Computed values

N2NdSc (space group R-3m, No. 166)
functional: DFT (PBE)
K0: 159 GPa

Cl6CoNaTl2 (space group Fm-3m, No. 225), no spin
functional: r2SCAN+rVV10
K0: 34 GPa

CuGaHg2Te4 (space group I-42m, No. 121)
functional: r2SCAN+rVV10
K0: 49 GPa

CeIr4LuSi4 (space group P4/mmm, No. 123)
functional: DFT (PBE)
K0: 173 GPa

Fe2KS3 (space group Cmcm, No. 63)
functional: r2SCAN meta-GGA
K0: 21 GPa

CsScSe2 (space group R-3m, No. 166)
functional: r2SCAN meta-GGA
K0: 42 GPa

La2MnO2Cl4 (space group P-4m2)
functional: r2SCAN+rVV10
K0: 46 GPa

Cs2PbO3 (space group Cmcm)
functional: r2SCAN+rVV10
K0: 46 GPa

CoGa4Th (space group Cmcm, No. 63)
functional: r2SCAN meta-GGA
K0: 109 GPa

CGd2N2O2 (space group P-3m1, No. 164)
functional: DFT (PBE)
K0: 112 GPa

EuAl3 (space group Pm-3m)
functional: r2SCAN meta-GGA
K0: 64 GPa

Sr5Tl3 (space group I4/mcm)
functional: r2SCAN meta-GGA
K0: 23 GPa